HSEsol gives BaNi2Ga2 (100) (No. 139) (8.3 Å film) a density of electronic states g(E) within roughly 0.2 eV on either side of the Fermi level of 0.432 states/eV per atom.
HSE gives a (10-10)-oriented film of MgLaPd2Ge2 (about 8 Å thick (on the ordered crystal's own axes), with Ni for the outermost Pd) a density of electronic states g(E) within roughly 0.2 eV on either side of the Fermi level of 0.418 states/eV per atom.
HSE predicts that SrMgZn (No. 187) has a density of electronic states g(E) within roughly 0.2 eV on either side of the Fermi level of 0.732 states/eV per atom and an average electron speed at the Fermi level of 6.260 10⁵ m/s.
r²SCAN gives a (001) film of Pt2SnBi (about 15 Å thick ({10-10} on the underlying hexagonal axes)) (remark: doubtful) a density of electronic states g(E) within roughly 0.2 eV on either side of the Fermi level of 0.422 states/eV per atom.
MS-PBEl gives a (11-20)-oriented film of aluminium diboride (AlB2) (about 8 Å thick, with Cd for the outermost Al) a density of electronic states g(E) within roughly 0.2 eV on either side of the Fermi level of 0.211 states/eV per atom.
HSE gives Ti3WRu2 (110) (No. 123) (4.3 Å film) a density of electronic states g(E) within roughly 0.2 eV on either side of the Fermi level of 0.649 states/eV per atom.
GGA-PBEsol predicts that a (11-20) film of KZrTe2 (about 8 Å thick (on the ordered crystal's own axes), with Na for the outermost K) has a density of electronic states g(E) within roughly 0.2 eV on either side of the Fermi level of 0.587 states/eV per atom.
HSE12s predicts that YScZnIn (No. 216) has a density of electronic states g(E) within roughly 0.2 eV on either side of the Fermi level of 0.565 states/eV per atom and an average electron speed at the Fermi level of 4.255 10⁵ m/s.
GGA-PBEsol gives Zr5AlPb2 (101) (No. 140) (7.4 Å film) a density of electronic states g(E) within roughly 0.2 eV on either side of the Fermi level of 1.157 states/eV per atom.
HSE gives the (100) surface of GdNi4As2 (P42/mnm) (7.2 Å film) a density of electronic states g(E) within roughly 0.2 eV on either side of the Fermi level of 0.177 states/eV per atom, a spin polarisation near the Fermi level of 70.26 % and a maximum local spin moment of 7.130 Bohr magnetons.
DFT-LDA gives MgNi (10-10) (No. 194) (4.3 Å film) a density of electronic states g(E) within roughly 0.2 eV on either side of the Fermi level of 0.791 states/eV per atom.
GGA-PBEsol predicts that Sr3In4Ga2 (010) (No. 12) (4.9 Å film) has a density of electronic states g(E) within roughly 0.2 eV on either side of the Fermi level of 0.720 states/eV per atom.
DFT-LDA predicts that TlNi3O6 (C2/m) has a density of electronic states g(E) within roughly 0.2 eV on either side of the Fermi level of 0.689 states/eV per atom.
BLYP gives a (110) film of LaAu2 (about 8 Å thick) a density of electronic states g(E) within roughly 0.2 eV on either side of the Fermi level of 0.790 states/eV per atom.
HSE gives BaSrAg2Zn2 (No. 164) a density of electronic states g(E) within roughly 0.2 eV on either side of the Fermi level of 0.535 states/eV per atom.
HSE predicts that Hf3Zr2C5 (110) (No. 139) (4.6 Å film) has a density of electronic states g(E) within roughly 0.2 eV on either side of the Fermi level of 0.052 states/eV per atom.
r²SCAN+rVV10 gives MgZr2N (11-20) (No. 160) (9.8 Å film) a density of electronic states g(E) within roughly 0.2 eV on either side of the Fermi level of 0.725 states/eV per atom.
HSE gives the (11-20) surface of Mg4IrRhGe2 (P-6m2) (4.3 Å film) a density of electronic states g(E) within roughly 0.2 eV on either side of the Fermi level of 0.619 states/eV per atom.
r²SCAN predicts that a (100)-oriented film of FeRh2Ge (about 8 Å thick (on the ordered crystal's own axes)) has a density of electronic states g(E) within roughly 0.2 eV on either side of the Fermi level of 0.628 states/eV per atom, a spin polarisation near the Fermi level of -31.40 % and a maximum local spin moment of 3.525 Bohr magnetons.
GGA-PBEsol predicts that Hf6AgSb2 (No. 189) has a density of electronic states g(E) within roughly 0.2 eV on either side of the Fermi level of 0.631 states/eV per atom, a Hill-averaged shear modulus GH of 61.88 GPa, an isotropic Young's modulus in the Voigt–Reuss–Hill (VRH) scheme of 160.4 GPa, a single-crystal elastic constant C11 of 216.5 GPa, a single-crystal elastic constant C12 of 97.08 GPa and a single-crystal elastic constant C13 of 99.12 GPa.
HSE predicts that Mg2Pd2In3 (100) (No. 12) (4.6 Å film) (remark: doubtful) has a density of electronic states g(E) within roughly 0.2 eV on either side of the Fermi level of 0.453 states/eV per atom.
HSE gives the (110) surface of BaCaAu2 (P4/mmm) (8.0 Å film) a density of electronic states g(E) within roughly 0.2 eV on either side of the Fermi level of 0.591 states/eV per atom.
DFT-LDA gives Cu2Al3 (11-20) (No. 164) (6.1 Å film) (remark: doubtful) a density of electronic states g(E) within roughly 0.2 eV on either side of the Fermi level of 0.255 states/eV per atom.
GGA-PBEsol gives EuNiSi2 (001) (No. 63) (4.0 Å film) (remark: not the ground state) a density of electronic states g(E) within roughly 0.2 eV on either side of the Fermi level of 1.477 states/eV per atom, a spin polarisation near the Fermi level of 48.30 % and a maximum local spin moment of 6.781 Bohr magnetons.
WC gives CoNi4Cu5 (100) (No. 12) (6.2 Å film) a density of electronic states g(E) within roughly 0.2 eV on either side of the Fermi level of 1.122 states/eV per atom, a spin polarisation near the Fermi level of -65.48 % and a maximum local spin moment of 1.735 Bohr magnetons.
HSE gives SrCa2Zn2 (100) (No. 139) (4.9 Å film) a density of electronic states g(E) within roughly 0.2 eV on either side of the Fermi level of 0.575 states/eV per atom.
HSE predicts that TaCo2Ni (100) (No. 119) (3.6 Å film) has a density of electronic states g(E) within roughly 0.2 eV on either side of the Fermi level of 0.226 states/eV per atom, a spin polarisation near the Fermi level of 15.58 % and a maximum local spin moment of 1.723 Bohr magnetons.
DFT-LDA predicts that the (001) surface of Sc2IrO6 (P42/mnm) (18.7 Å film) has a density of electronic states g(E) within roughly 0.2 eV on either side of the Fermi level of 0.709 states/eV per atom.
HSE predicts that a (100)-oriented film of cobalt digermanide (CoGe2) (about 7 Å thick) has a density of electronic states g(E) within roughly 0.2 eV on either side of the Fermi level of 0.415 states/eV per atom.
PBEsol+SOC predicts that a (0001) film of Fe7Ni2 (about 7 Å thick ({111} on the underlying cubic axes)) has a density of electronic states g(E) within roughly 0.2 eV on either side of the Fermi level of 1.345 states/eV per atom, a maximum local spin moment of 2.783 Bohr magnetons and a maximum absolute site-resolved orbital moment m_orb of 0.080 Bohr magnetons.
HSE03 gives RuRh2Pt (100) (No. 119) (5.7 Å film) a density of electronic states g(E) within roughly 0.2 eV on either side of the Fermi level of 1.175 states/eV per atom.
GGA-PBEsol predicts that Sc3Pd7 (No. 12) has a density of electronic states g(E) within roughly 0.2 eV on either side of the Fermi level of 0.331 states/eV per atom.